With RPBE-D3//r²SCAN+rVV10, we obtain for Ta(NMe2)5 adsorbed on chlorinated monoclinic HfO2(-111), with 2.3 terminal Cl and 6.9 bridging Cl per nm² (coverage 0.76 per nm², intact) (remark: not checked against measurements) an E_slab+ads − E_slab − E_ads,free of -0.73 eV.

With rev-vdW-DF2, we obtain for the band of the bend of SiH bonded to three Si (2 modes per cell) at the reacting site after the step O-H* + O-HfCl3* → (O)2HfCl2* + HCl (earlier: HfCl4 binds at O-H and loses Cl as HCl) on Si(100)-(2×1), with one OH and one H on each dimer, and every OH on the same side of the row (1.2 nm² cell) (remark: the product may have lower forms) an intensity-weighted mean harmonic frequency of 589 cm-1.

With r²SCAN, we obtain for an O atom (bonded to 3 Ga; to 4 Ga without the defect; 2.35 Å from the defect) at an O vacancy (charge 0; the missing O was bonded to 4 Ga; nearest metals Ga at 2.0 Å, Ga at 2.1 Å, Ga at 2.3 Å, Ga at 2.3 Å and Ga at 3.1 Å) in amorphous Ga2O3 (remark: not checked against measurements; a learned potential made the glass; with the core hole its sign may differ) an O 1s BE shift (initial state only) vs. mean O BE of the defect-free film of 0.33 eV and an initial-state contribution to the O 1s binding energy shift, referenced to the same atom with no defect present of 0.46 eV.

Calculations on substitutional S on the O site near the interface of amorphous HfO2 on monolayer MoS2 (0.9 Å into the amorphous HfO2 from interface 2, at a site bonded to 3 Hf) with r²SCAN+rVV10 (remark: one site in one model; a metastable level in HSE06; includes a wider rearrangement of the stack; not converged with the cell's size; an unsure charge correction; the same calculation in HSE06 missed its lab check) yield a CTL (+6/+4) referenced to the VBM of single-layer MoS2 of 1.65 eV.

Calculations on cubic Mo3Al in Pm-3n (Cr3Si-type structure, in shear on (001) along [010], other stresses relaxed) with r²SCAN yield a strain energy at 1.4% shear strain of 1.0 meV per atom, a strain energy at 3.5% shear strain of 6.4 meV per atom, a strain energy at 7% shear strain of 25.6 meV per atom, a strain energy at 10.5% shear strain of 57.0 meV per atom, a strain energy at 14% shear strain of 99.8 meV per atom and a strain energy at 17.5% shear strain of 152.7 meV per atom.

With ωB97X-D3(BJ), we obtain for the transition state of the gas-phase protolysis MgCp2 + HI → MgCpI + CpH (singlet path) a r_H–C (forming bond) of 1.75 angstrom and a Mayer bond order of the forming H-C bond of 0.15.

With HISS, we obtain for carbon interstitial near the heterointerface of an amorphous HfO2 film on amorphous InGaZn4O7 (0.4 Å into the amorphous HfO2 from interface 2, bonded to 3 O at charge +4, bonded to 2 O + 1 Zn at charge +2, Fermi level at the VBM of amorphous InGaZn4O7, against graphite) (remark: one site in one model; not converged with the cell's size; not checked against measurements) an E_form(q = +3) of -6.78 eV.

Calculations on N replacing O, plus added H, near the interface of an amorphous SiO2 layer on amorphous InGaZnO4 (6.3 Å into the amorphous InGaZnO4 from interface 2) with TASK (remark: one site in one model; shallow levels aren't counted; the passivant doesn't stay bonded at the defect; includes a wider rearrangement of the stack; a more oxidized form may be more stable) yield a stable charge state at the VBM of amorphous InGaZnO4 of 6 e and a q at E_F = E_CBM of amorphous InGaZnO4 of 0.00 e.